compound & symmetry & case & method & remark & result \\
\hline
Ga₆P₂As₃Sb & P3m1, No. 156 & - & r²SCAN & - & density 5.006 g/cm³; mean distance to the nearest neighbour 2.429 Å; lattice constant a 3.997 Å; lattice constant c 19.82 Å; mean distance from the Ga site to its 4 nearest neighbours 2.459 Å \\
Ag₂PbSiS₂Se₂ & C2, No. 5 & - & HSE06 & - & calculated band gap 2.12 eV \\
Hf₂As & I4/mmm, No. 139 & - & r²SCAN & - & resistivity times mean free path, ρλ (in the basal plane) 21.69 10⁻¹⁶ Ω m²; resistivity times mean free path, ρλ (along c) 8.465 10⁻¹⁶ Ω m² \\
CdZrCu4 & F-43m & - & PBEsol & - & volume 14.0 Å³/atom \\
Sr5Se4Te & Immm & +2.4% uniaxial strain along [001] & r²SCAN & - & lattice constant a 4.447 Å; lattice constant b 6.364 Å; lattice constant c 23.04 Å; density 4.489 g/cm³; mean distance to the nearest neighbour 3.155 Å; shortest distance from Te to its first shell of neighbours 3.182 Å \\
EuMn₂As₂ & P3̄m1, No. 164 & - & vdW-DF-cx+U & not the ground state & magnetic moment 2.28 μB/atom \\
Ba₂In & I4/mcm, No. 140 & - & HSE06 & - & volume 49.5 Å³/atom \\
C15 HfNi₂ & - & - & AM05 & - & density of states within about 0.2 eV of the Fermi level 0.640 states/eV per atom \\
ordered InSb₀.₇₅As₀.₂₅ & Pm3̄m, No. 221 & - & SCAN+rVV10 & - & calculated band gap 0.00 eV \\
ordered InP₀.₇₅As₀.₂₅ & Amm2, No. 38 & - & optB86b-vdW & - & volume 26.7 Å³/atom \\
CdSnAs2 & P-4m2 & - & PBEsol & - & volume 28.0 Å³/atom \\
BaRh₂As & R3̄m, No. 166 & - & r²SCAN+rVV10 & - & volume 21.9 Å³/atom \\
InGaTe & P3m1, No. 156 & +2% uniaxial strain along [0001], other dimensions held & vdW-DF3-opt2 & - & density of states within about 0.2 eV of the Fermi level 0.267 states/eV per atom; mean Fermi velocity 7.415 10⁵ m/s \\
HfSn₃Zr₄O₂ & Fmmm, No. 69 & - & r²SCAN & - & formation energy -1.00 eV/atom \\
rutile WO₂ & - & -1% biaxial strain in the (100) plane & HSE06 & - & calculated band gap 0.00 eV \\
wurtzite GaN & P6₃mc, No. 186 & +4.5% shear strain between [1-100] and [11-20] & PET-MAD-S 1.6 (machine-learned potential) & - & lowest optical phonon at the zone centre (negative if imaginary) 139.3 cm⁻¹ \\